Relaxed structures from a DFT study of interstitial Be at the Ga core of the 30° Shockley partial in GaSb (F-43m)

They can include metastable forms and reference structures, such as a clean host or a free molecule. Learned potentials proposed many of the starting structures, and made any amorphous part.

The defect in the dipole's cell (BeGa288Sb288), relaxed in r2SCAN:
577
Lattice="23.1983 -21.2788 1.0439 21.9976 21.2788 -0.9209 0 0 17.3492" pbc="T T T"
Sb 13.523 10.165 -0.36
Ga 28.607 7.539 -0.264
Ga 31.077 11.074 -0.33
Sb 18.607 6.634 -0.19
Sb 26.121 6.64 -0.185
Ga 21.115 7.514 -0.166
Sb 21.088 10.169 -0.171
Sb 28.587 10.184 -0.248
Ga 16.045 11.049 -0.229
Ga 23.592 11.053 -0.177
Sb 16.071 13.713 -0.192
Ga 26.093 14.597 -0.171
Ga 18.672 3.982 -0.125
Sb 23.595 13.709 -0.133
Ga 18.593 14.593 -0.13
Sb 26.122 17.251 -0.086
Sb 18.663 17.251 -0.043
Ga 21.182 18.154 -0.023
Ga 16.464 0.445 0.061
Ga 21.509 -3.101 0.2
Sb 14.02 -0.484 0.152
Sb 26.62 -3.949 0.258
Ga 14.044 -3.145 0.306
Ga 29.159 -3.052 0.336
Sb 31.711 -7.485 0.482
Ga 11.616 -6.824 0.496
Sb 11.634 -4.212 0.508
Sb 9.083 -7.575 0.633
Ga 34.21 -6.494 0.652
Sb 34.174 -3.788 0.676
Ga 6.611 -3.129 0.771
Sb 6.647 -0.451 0.933
Ga 36.759 -3.079 0.971
Ga 4.21 0.483 1.045
Sb 44.589 -0.457 1.177
Ga 42.113 0.447 1.239
Sb 4.563 3.123 1.306
Sb 36.947 -0.424 1.391
Ga 7.119 3.989 1.378
Sb 7.178 6.649 1.488
Sb 32.34 -0.42 1.637
Ga 37.299 4.032 1.596
Sb 37.344 6.679 1.637
Ga 9.716 7.494 1.708
Sb 12.36 3.041 1.838
Sb 34.796 3.199 1.79
Ga 32.359 7.578 1.77
Sb 32.345 10.215 1.811
Ga 12.269 11.066 1.787
Ga 29.892 4.06 1.944
Sb 14.814 6.625 1.879
Sb 29.866 6.7 1.905
Ga 27.336 11.053 1.936
Sb 10.366 -0.674 2.004
Sb 27.439 3.108 2.033
Ga 14.868 3.968 1.956
Sb 22.37 6.63 2.011
Ga 17.33 7.513 1.965
Ga 24.869 7.516 1.99
Sb 17.313 10.171 1.951
Sb 24.84 10.168 1.987
Ga 19.827 11.053 1.996
Sb 19.843 13.711 2.04
Sb 27.331 13.701 1.978
Ga 22.352 14.6 2.049
Ga 27.61 0.453 2.126
Sb 19.94 3.091 2.066
Ga 22.439 3.977 2.065
Sb 22.405 17.256 2.139
Ga 24.909 18.156 2.111
Sb 25.125 -0.448 2.197
Ga 20.097 0.443 2.24
Ga 22.763 -17.259 2.344
Sb 17.612 -0.452 2.291
Ga 12.736 0.435 2.265
Sb 20.258 -18.166 2.37
Sb 22.835 -14.603 2.427
Ga 25.348 -13.711 2.444
Ga 22.841 -6.638 2.448
Sb 22.786 -3.984 2.377
Ga 17.763 -3.104 2.399
Ga 25.29 -3.1 2.384
Ga 34.703 0.628 2.409
Ga 17.841 -13.716 2.484
Sb 17.854 -11.064 2.515
Sb 25.385 -11.05 2.481
Ga 20.354 -10.178 2.473
Ga 27.903 -10.157 2.537
Sb 20.338 -7.524 2.459
Sb 27.927 -7.489 2.519
Ga 15.322 -6.66 2.535
Sb 15.28 -4.007 2.484
Sb 30.527 -3.891 2.549
Ga 30.452 -6.567 2.624
Ga 10.341 -3.262 2.614
Sb 32.947 -11.108 2.711
Ga 12.855 -10.214 2.651
Sb 12.841 -7.574 2.689
Sb 35.488 -7.546 2.81
Ga 7.828 -6.709 2.82
Sb 7.844 -4.067 2.886
Ga 38.012 -6.671 3.018
Ga 33.076 -2.888 2.996
Ga 8.108 0.453 2.994
Sb 38.082 -4.01 3.105
Ga 40.62 -3.139 3.183
Sb 3.043 -0.455 3.217
Ga 0.568 0.457 3.283
Sb 40.881 -0.479 3.391
Ga 38.413 0.388 3.486
Sb 8.43 3.067 3.533
Sb 38.53 3.075 3.71
Ga 36.115 7.559 3.826
Be 33.314 -0.73 3.856
Ga 10.997 3.879 3.931
Ga 33.605 4.177 3.937
Sb 10.995 6.567 3.91
Sb 33.591 6.783 3.948
Ga 31.23 0.484 4.049
Ga 13.52 7.482 4.027
Sb 13.524 10.153 3.99
Ga 31.094 11.061 4.007
Sb 31.18 3.139 4.062
Sb 18.597 6.628 4.15
Ga 28.618 7.551 4.089
Sb 28.592 10.194 4.097
Ga 16.042 11.047 4.114
Sb 16.151 3.085 4.169
Sb 23.704 3.093 4.244
Ga 18.664 3.972 4.216
Ga 26.188 3.986 4.202
Sb 26.132 6.64 4.154
Ga 21.106 7.512 4.174
Sb 21.086 10.168 4.165
Ga 23.591 11.056 4.162
Sb 16.07 13.712 4.151
Sb 23.604 13.713 4.203
Ga 18.589 14.593 4.216
Ga 26.106 14.604 4.167
Sb 26.157 17.261 4.248
Sb 28.813 -0.468 4.337
Sb 18.65 17.251 4.312
Ga 21.164 18.152 4.324
Sb 21.393 -0.45 4.393
Ga 16.294 0.442 4.43
Ga 23.875 0.442 4.358
Sb 23.991 -18.16 4.506
Ga 26.513 -17.262 4.525
Ga 21.52 -3.102 4.533
Sb 13.793 -0.478 4.547
Ga 19.016 -17.275 4.557
Sb 19.079 -14.618 4.634
Sb 26.589 -14.607 4.617
Ga 21.58 -13.723 4.603
Sb 21.603 -11.066 4.639
Ga 24.111 -10.179 4.643
Sb 24.102 -7.523 4.627
Ga 19.084 -6.645 4.629
Sb 19.028 -3.993 4.565
Sb 26.564 -3.987 4.581
Ga 14.015 -3.126 4.647
Ga 29.086 -3.122 4.611
Ga 29.113 -13.732 4.69
Sb 29.155 -11.072 4.719
Ga 16.609 -10.183 4.694
Sb 16.59 -7.534 4.688
Ga 26.614 -6.644 4.661
Sb 14.123 -11.087 4.783
Sb 31.715 -7.54 4.817
Ga 11.551 -6.649 4.843
Ga 31.681 -10.206 4.856
Sb 11.527 -3.98 4.861
Sb 9.075 -7.57 4.971
Ga 34.282 -6.796 5.039
Sb 34.408 -4.183 4.973
Ga 6.669 -3.14 5.102
Ga 34.88 0.612 5.11
Sb 6.911 -0.474 5.211
Ga 36.867 -3.172 5.326
Ga 4.41 0.456 5.335
Sb 37.166 -0.512 5.649
Sb 44.501 -0.457 5.551
Ga 42.019 0.443 5.627
Sb 4.588 3.111 5.631
Ga 7.132 3.977 5.698
Sb 7.187 6.638 5.814
Ga 37.318 4.028 5.889
Sb 34.843 3.133 5.992
Sb 37.349 6.673 5.972
Ga 9.721 7.482 6.044
Sb 12.319 3.022 6.196
Ga 29.916 3.99 6.239
Sb 14.799 6.607 6.23
Sb 29.874 6.647 6.235
Ga 32.351 7.572 6.155
Sb 32.341 10.209 6.168
Ga 12.286 10.996 6.176
Sb 32.716 -0.54 6.296
Ga 14.847 3.943 6.305
Sb 22.371 6.629 6.346
Ga 17.319 7.499 6.306
Ga 24.869 7.513 6.323
Sb 17.311 10.159 6.289
Sb 24.838 10.165 6.324
Ga 19.825 11.046 6.334
Ga 27.333 11.05 6.279
Sb 27.324 13.697 6.324
Sb 19.944 3.09 6.402
Sb 27.441 3.094 6.372
Ga 22.441 3.976 6.403
Sb 19.848 13.704 6.375
Ga 22.356 14.599 6.382
Ga 24.918 18.166 6.434
Ga 20.122 0.441 6.535
Ga 27.581 0.442 6.5
Sb 22.415 17.256 6.468
Sb 17.644 -0.458 6.561
Sb 25.103 -0.458 6.554
Sb 20.237 -18.17 6.715
Ga 22.746 -17.265 6.686
Sb 22.777 -3.99 6.719
Ga 17.763 -3.11 6.722
Ga 25.28 -3.109 6.723
Sb 22.821 -14.61 6.767
Ga 17.844 -13.719 6.817
Ga 25.333 -13.719 6.784
Sb 25.369 -11.062 6.817
Ga 20.352 -10.181 6.813
Sb 20.333 -7.527 6.802
Sb 27.892 -7.525 6.847
Ga 22.836 -6.644 6.788
Sb 15.282 -4.014 6.802
Sb 30.403 -3.984 6.831
Ga 12.568 0.419 6.766
Sb 17.852 -11.067 6.855
Ga 27.887 -10.185 6.874
Ga 15.326 -6.667 6.859
Ga 30.416 -6.647 6.942
Ga 32.973 -3.172 6.922
Ga 12.852 -10.225 6.95
Sb 12.843 -7.585 6.952
Sb 32.949 -11.123 7.055
Ga 10.31 -3.257 7.14
Sb 35.531 -7.634 7.225
Ga 7.82 -6.72 7.165
Sb 7.82 -4.081 7.259
Ga 38.031 -6.687 7.38
Sb 38.105 -4.021 7.506
Sb 3.098 -0.444 7.479
Ga 7.934 0.479 7.501
Ga 40.624 -3.127 7.551
Ga 0.62 0.46 7.561
Sb 10.288 -0.666 7.753
Sb 40.743 -0.456 7.786
Ga 38.246 0.474 7.912
Sb 8.39 3.088 7.891
Sb 38.494 3.132 8.061
Ga 33.637 3.972 8.24
Ga 36.104 7.556 8.16
Ga 10.974 3.887 8.285
Sb 10.985 6.569 8.258
Sb 33.625 6.639 8.264
Ga 31.075 11.068 8.344
Sb 31.163 3.106 8.403
Ga 13.519 7.46 8.388
Ga 28.618 7.511 8.414
Sb 13.54 10.124 8.364
Sb 28.59 10.164 8.427
Ga 31.35 0.456 8.473
Sb 16.168 3.082 8.507
Ga 18.668 3.981 8.55
Ga 26.191 3.977 8.541
Sb 18.603 6.633 8.487
Sb 26.124 6.63 8.489
Ga 21.11 7.515 8.509
Sb 21.085 10.169 8.504
Ga 16.055 11.033 8.458
Ga 23.588 11.055 8.498
Sb 16.09 13.696 8.501
Sb 23.593 13.711 8.544
Ga 26.088 14.607 8.502
Sb 23.702 3.085 8.581
Ga 18.606 14.589 8.553
Sb 26.119 17.258 8.589
Sb 21.342 -0.453 8.739
Sb 28.876 -0.473 8.653
Ga 16.461 0.445 8.736
Ga 23.831 0.432 8.704
Sb 18.681 17.248 8.65
Ga 21.193 18.157 8.661
Sb 24.002 -18.159 8.835
Sb 14.018 -0.485 8.827
Ga 19.005 -17.272 8.902
Ga 26.525 -17.262 8.851
Sb 26.596 -14.607 8.945
Ga 21.575 -13.725 8.944
Sb 19.011 -3.992 8.904
Sb 26.563 -3.993 8.913
Ga 21.505 -3.105 8.872
Sb 19.072 -14.615 8.976
Ga 29.124 -13.738 9.021
Sb 21.602 -11.068 8.977
Ga 16.594 -10.19 9.032
Ga 24.109 -10.183 8.983
Sb 16.572 -7.538 9.028
Sb 24.101 -7.527 8.965
Ga 26.613 -6.65 8.998
Ga 19.068 -6.646 8.968
Ga 14.043 -3.147 8.98
Ga 29.081 -3.121 8.952
Sb 14.096 -11.072 9.119
Sb 29.159 -11.072 9.054
Sb 31.701 -7.518 9.147
Ga 31.686 -10.194 9.19
Ga 11.614 -6.827 9.17
Sb 11.633 -4.214 9.182
Sb 34.26 -3.93 9.209
Sb 9.082 -7.579 9.306
Ga 34.23 -6.613 9.289
Ga 6.61 -3.127 9.447
Ga 36.799 -3.06 9.643
Sb 6.646 -0.45 9.611
Ga 4.209 0.485 9.72
Sb 44.581 -0.453 9.852
Ga 42.099 0.446 9.913
Sb 4.562 3.125 9.981
Sb 36.936 -0.405 10.071
Ga 7.119 3.991 10.055
Sb 7.178 6.652 10.165
Ga 37.308 4.053 10.273
Sb 37.351 6.691 10.314
Ga 9.717 7.497 10.387
Ga 32.36 7.556 10.433
Sb 12.361 3.039 10.516
Sb 34.824 3.211 10.456
Sb 32.344 10.198 10.477
Ga 12.262 11.086 10.481
Ga 14.87 3.96 10.644
Ga 29.939 3.977 10.61
Sb 14.819 6.615 10.577
Sb 29.882 6.637 10.564
Ga 17.333 7.507 10.647
Sb 17.32 10.165 10.638
Ga 27.331 11.064 10.593
Sb 27.329 13.709 10.645
Sb 10.365 -0.674 10.679
Sb 32.527 -0.456 10.72
Sb 19.938 3.088 10.738
Sb 27.454 3.089 10.705
Ga 22.435 3.974 10.736
Sb 22.369 6.628 10.681
Ga 24.867 7.514 10.658
Sb 24.84 10.167 10.657
Ga 19.831 11.052 10.676
Sb 19.849 13.709 10.723
Ga 22.355 14.602 10.727
Ga 27.604 0.434 10.811
Sb 22.411 17.258 10.821
Ga 24.912 18.161 10.79
Sb 25.118 -0.458 10.869
Ga 12.735 0.433 10.942
Ga 20.095 0.44 10.908
Sb 20.251 -18.167 11.045
Ga 22.757 -17.264 11.018
Sb 17.61 -0.456 10.962
Sb 22.829 -14.609 11.101
Ga 25.341 -13.723 11.119
Ga 20.354 -10.177 11.148
Sb 20.335 -7.524 11.134
Ga 22.838 -6.642 11.124
Sb 22.779 -3.988 11.051
Ga 17.764 -3.108 11.074
Ga 25.283 -3.109 11.06
Ga 17.846 -13.709 11.16
Sb 17.855 -11.06 11.19
Sb 25.371 -11.065 11.155
Ga 27.888 -10.185 11.209
Sb 27.885 -7.526 11.188
Ga 15.32 -6.665 11.208
Sb 15.28 -4.011 11.158
Sb 30.363 -3.98 11.184
Ga 12.852 -10.223 11.322
Ga 30.404 -6.642 11.285
Ga 10.341 -3.263 11.288
Ga 32.877 -3.063 11.277
Ga 34.801 0.699 11.298
Sb 32.945 -11.102 11.392
Sb 12.84 -7.581 11.361
Sb 35.484 -7.512 11.501
Ga 7.829 -6.709 11.492
Sb 7.845 -4.068 11.559
Ga 38.019 -6.664 11.693
Ga 8.109 0.456 11.669
Sb 38.074 -4.002 11.79
Ga 40.618 -3.131 11.863
Sb 3.041 -0.45 11.893
Ga 0.565 0.461 11.957
Sb 40.88 -0.473 12.075
Ga 38.413 0.394 12.17
Sb 8.431 3.071 12.209
Sb 38.531 3.087 12.388
Ga 36.112 7.563 12.501
Ga 10.999 3.883 12.608
Ga 33.615 4.18 12.61
Sb 10.996 6.574 12.588
Sb 33.588 6.785 12.62
Ga 13.515 7.501 12.71
Ga 28.61 7.571 12.712
Sb 13.517 10.184 12.679
Sb 28.588 10.209 12.745
Ga 31.097 11.058 12.673
Sb 16.157 3.076 12.848
Sb 31.194 3.108 12.765
Sb 18.602 6.623 12.827
Sb 26.133 6.639 12.817
Ga 21.11 7.509 12.848
Sb 21.091 10.165 12.841
Ga 16.043 11.056 12.79
Ga 23.595 11.056 12.834
Sb 16.064 13.722 12.833
Ga 26.109 14.605 12.839
Ga 31.254 0.419 12.887
Sb 23.702 3.092 12.911
Ga 18.667 3.968 12.892
Ga 26.188 3.983 12.865
Sb 23.608 13.713 12.879
Ga 18.586 14.597 12.893
Sb 26.162 17.263 12.923
Sb 28.791 -0.453 13.029
Ga 23.863 0.44 13.026
Sb 18.642 17.255 12.991
Ga 21.159 18.155 13.001
Sb 21.384 -0.453 13.064
Ga 16.298 0.435 13.107
Sb 23.991 -18.156 13.182
Ga 19.014 -17.27 13.234
Ga 26.515 -17.256 13.201
Sb 19.031 -3.993 13.242
Ga 21.525 -3.104 13.214
Sb 13.795 -0.481 13.221
Sb 19.082 -14.612 13.31
Sb 26.593 -14.599 13.293
Ga 21.582 -13.721 13.279
Sb 21.603 -11.064 13.314
Ga 24.11 -10.179 13.32
Sb 24.098 -7.523 13.304
Ga 19.086 -6.645 13.305
Ga 26.611 -6.646 13.342
Sb 26.555 -3.99 13.26
Ga 14.016 -3.129 13.321
Ga 29.062 -3.094 13.312
Ga 29.119 -13.719 13.366
Sb 29.16 -11.054 13.396
Ga 16.61 -10.18 13.37
Sb 16.591 -7.532 13.363
Sb 14.123 -11.083 13.457
Ga 31.687 -10.172 13.531
Sb 31.706 -7.493 13.487
Ga 11.553 -6.65 13.515
Sb 11.528 -3.981 13.534
Sb 9.078 -7.573 13.641
Ga 34.222 -6.543 13.625
Sb 34.233 -3.848 13.561
Ga 6.673 -3.139 13.777
Ga 34.865 0.703 13.814
Sb 6.912 -0.473 13.885
Ga 36.815 -3.084 13.957
Ga 4.411 0.46 14.01
Sb 44.504 -0.455 14.228
Sb 37.153 -0.455 14.349
Ga 42.025 0.45 14.306
Sb 4.592 3.117 14.307
Ga 7.136 3.987 14.373
Sb 7.192 6.652 14.49
Ga 37.338 4.068 14.569
Sb 37.365 6.704 14.648
Sb 34.866 3.208 14.7
Ga 9.725 7.506 14.716
Ga 29.872 4.107 14.833
Ga 32.353 7.588 14.823
Sb 32.344 10.222 14.841
Ga 12.252 11.126 14.817
Sb 12.322 3.022 14.87
Sb 14.803 6.608 14.898
Sb 29.849 6.734 14.874
Ga 27.336 11.05 14.942
Sb 32.687 -0.33 15.027
Sb 27.436 3.111 15.037
Ga 14.85 3.943 14.977
Sb 22.376 6.628 15.018
Ga 17.323 7.502 14.979
Ga 24.874 7.513 14.991
Sb 17.313 10.163 14.962
Sb 24.841 10.165 14.996
Ga 19.828 11.046 15.007
Sb 19.848 13.704 15.049
Sb 27.328 13.696 14.994
Sb 19.947 3.089 15.076
Ga 22.443 3.975 15.074
Ga 22.356 14.598 15.056
Sb 22.415 17.256 15.14
Ga 24.92 18.163 15.109
Sb 17.647 -0.461 15.238
Sb 25.075 -0.451 15.228
Ga 20.124 0.441 15.211
Ga 27.54 0.453 15.173
Sb 20.24 -18.163 15.391
Ga 22.749 -17.259 15.363
Sb 22.827 -14.603 15.443
Sb 22.791 -3.983 15.401
Ga 17.767 -3.111 15.399
Ga 25.298 -3.099 15.417
Ga 12.57 0.418 15.44
Ga 17.858 -13.7 15.492
Ga 25.338 -13.708 15.46
Sb 17.861 -11.051 15.53
Sb 25.377 -11.05 15.494
Ga 20.36 -10.17 15.489
Sb 20.34 -7.518 15.48
Sb 27.903 -7.5 15.53
Ga 15.329 -6.663 15.534
Ga 22.843 -6.637 15.47
Sb 15.284 -4.012 15.477
Sb 30.402 -3.93 15.525
Ga 12.855 -10.217 15.624
Ga 27.895 -10.164 15.553
Sb 12.845 -7.578 15.627
Ga 30.425 -6.602 15.629
Sb 32.947 -11.091 15.727
Ga 32.904 -2.952 15.682
Ga 7.824 -6.722 15.836
Ga 10.312 -3.258 15.814
Sb 35.459 -7.462 15.852
Sb 7.823 -4.083 15.932
Ga 38.002 -6.649 16.04
Sb 38.045 -3.988 16.148
Ga 40.585 -3.117 16.212
Sb 3.102 -0.446 16.153
Ga 0.625 0.462 16.236
Ga 7.936 0.481 16.174
Sb 10.289 -0.666 16.427
Sb 40.755 -0.451 16.467
Ga 38.265 0.482 16.591
Sb 8.392 3.091 16.564
Sb 38.501 3.139 16.735
Ga 36.119 7.584 16.836
Ga 33.645 4.04 16.917
Sb 10.985 6.577 16.925
Ga 31.228 0.821 16.96
Sb 31.103 3.391 17.029
Ga 10.977 3.892 16.954
Sb 33.635 6.693 16.951
Ga 13.513 7.49 17.034
Sb 16.172 3.081 17.178
Ga 26.187 3.989 17.208
Sb 28.884 -0.399 17.303
Sb 23.7 3.09 17.255
Sb 21.34 -0.45 17.419
Ga 23.825 0.438 17.387
Sb 24.006 -18.156 17.509
Ga 26.528 -17.257 17.527
Ga 19.011 -17.265 17.58
Sb 26.601 -14.6 17.62
Ga 21.582 -13.716 17.62
Sb 24.123 -7.507 17.643
Ga 19.073 -6.64 17.645
Sb 19.015 -3.987 17.581
Sb 19.078 -14.607 17.65
Ga 29.128 -13.726 17.697
Sb 21.613 -11.058 17.653
Sb 29.165 -11.057 17.731
Ga 16.603 -10.178 17.708
Ga 24.121 -10.166 17.66
Sb 16.577 -7.528 17.705
Ga 26.638 -6.612 17.686
Sb 14.105 -11.05 17.796
Ga 31.688 -10.167 17.869
